First-principles data

Crystal  System  Method  Strain energy [meV atom⁻¹]
zinc monoxide  +1% [0001] uniaxial strain  LDA+U  0.416